Calculations on monoclinic CoZnBiO$_5$ (P2$_1$/c) with HSE06 hybrid DFT yield a sizes of the largest moments within atomic spheres (Co) of 2.95 μB and a sizes of the largest moments within atomic spheres (O) of 0.16 μB.